Simulation summary

amorphous HfO2 film surface with an areal OH density of 6.7/nm², reaction HfCl4 → HfCl3* + Cl* at a full inhibitor layer of FC6H4NH2 (bound by FC6H4NH2 + OH* → C6H5NF* + H2O; 3.3 per nm²), less one molecule per cell,, 1.19 nm² cell, gas at 10 Pa / transition-state theory on optB88-vdW//r2SCAN+rVV10 (remark: not checked against measurements; one patch of a glass that a learned potential made; with estimated vibrations) / log10 of the rate constant of the reaction from the adsorbed state in s⁻¹ (250 °C) 0.4
TiN(111), with a full layer of O in the places of the next N, and H on one O in three, carrying the product of O-H* + MoOCl4 → O-MoOCl3* + HCl, reaction MoOCl3* + H2 → MoHCl3(OH)*, 0.93 nm² cell, gas at 10 Pa / transition-state theory on rev-vdW-DF2//r2SCAN+rVV10 (remark: not checked against measurements; other bonds change too; the precursor's own reaction is doubtful; with estimated vibrations) / log10 of the rate constant of the reaction from the adsorbed state in s⁻¹ (250 °C) -4.0
pristine W(110), reaction [C4H9S]* + LaCp3 → C5H5* + [C4H9S]La(C5H5)2 (LaCp3 = tris(cyclopentadienyl)lanthanum) at a full inhibitor layer of butanethiol (bound by BuSH → C4H9S* + ½ H2; 6.1 per nm²), less one molecule per cell,, 1.48 nm² cell, gas at 10 Pa / transition-state theory on optB88-vdW//r2SCAN+rVV10 (remark: not checked against measurements; from a constrained structure, not a true saddle; the reference layer relaxed to a lower form; with estimated vibrations) / log10 of the rate constant of the reaction from the adsorbed state in s⁻¹ (250 °C) -35.2
model SiOCH: methylated a-SiO2, 2.8 Si-CH3 nm⁻², 1.4 OH nm⁻², reaction O-[C3H9Si]* + AlH3(NMe3) → O-AlH2(NMe3)* + [C3H9Si]H (AlH3(NMe3) = trihydrido(trimethylamine)aluminium) at a full inhibitor layer of (dimethylamino)trimethylsilane (bound by SiMe3(NMe2) + H* → SiC3H9* + C2H7N; 0.7 per nm²), 1.45 nm² cell, gas at 10 Pa / transition-state theory on rev-vdW-DF2//r2SCAN+rVV10 (remark: not checked against measurements; an unconfirmed saddle; one patch of a glass that a learned potential made; the slab may have a lower form; with estimated vibrations) / log10 of the rate constant of the reaction from the adsorbed state in s⁻¹ (250 °C) 1.7